Calculated properties

GGA-PBEsol gives Ca/Ti co-substituted wurtzite GaN with cation-site fractions of 8.33% Ca and 8.33% Ti (fully relaxed, single Ga40Ca4Ti4N48 SQS) (remark: not checked against measurements) a static dielectric constant in the c-plane, strain-clamped of 11.37 and an ε33^S (static) of 13.94. GGA-PBEsol gives Zn/Si co-substituted wurtzite AlN with cation-site fractions of 16.7% Zn and 16.7% Si ((0001) layer biaxially strained by +3%, one Al32Zn8Si8N48 quasirandom cell, no configurational averaging) (remark: not checked against measurements) a static dielectric constant in the c-plane, strain-clamped of 9.96 and an ε33^S (static) of 11.01. r²SCAN+rVV10 predicts that wurtzite AlN with 12.5% B on the cation sublattice (fully relaxed, single Al42B6N48 SQS) has a static dielectric constant in the c-plane, strain-clamped of 8.45 and an ε33^S (static) of 9.81. GGA-PBEsol gives B4 Al0.75Sc0.25N with 8.33% P occupancy of the anion site (fully relaxed, single Al36Sc12P4N44 SQS) a static dielectric constant in the c-plane, strain-clamped of 10.78 and an ε33^S (static) of 15.46.